Simulation summary

Crystal; Space group; Method; Remark; Energy of formation [eV/atom]
monoclinic Co2Cu5Ni5; C2/m, No. 12; hybrid DFT (HSE06); doubtful: it includes the strain energy of another functional's geometry; 0.0
tetragonal Fe5GaPb2; I4/mmm, No. 139; PET-OMat-S (machine-learned potential); -; 0.4
monoclinic In4HgTe3; P2/c, No. 13; DFT-PBEsol; -; -0.2
orthorhombic C10H6N4O4; Fmmm, No. 69; rVV10; -; -0.4
monoclinic SrCu5Te6; C2/m, No. 12; DFT-PBEsol; -; -0.2
cubic Ba2MnMoO6; Fm-3m, No. 225; DFT-PBEsol; -; -2.5
tetragonal Hf5Ni4Ge; P4/mmm, No. 123; DFT (LDA); doubtful: it includes the strain energy of another functional's geometry; -0.4
tetragonal YLu5Ru4Ni2; I4/mmm, No. 139; DFT (r2SCAN); -; -0.5
cubic ZrRuFeAl; F-43m, No. 216; TM; -; -0.5
monoclinic Ge2H12Ga2N2; P2_1/c, No. 14; rSCAN; doubtful: it includes the strain energy of another functional's geometry; -0.1
Cs2AuP; Cmcm; DFT (r2SCAN); -; -0.6
orthorhombic ZnGa5; Cmmm, No. 65; PBEsol+D3(BJ); doubtful: it includes the strain energy of another functional's geometry; 0.0
Sr2Ni3ZnGe4; P-4m2; DFT (r2SCAN); -; -0.5
AuInSnTe4; I-4; DFT (r2SCAN); -; -0.3
monoclinic CsPH; C2/m, No. 12; DFT-PBEsol; -; -0.3
tetragonal Sc5Al3; P4/mmm, No. 123; TM; doubtful: it includes the strain energy of another functional's geometry; -0.3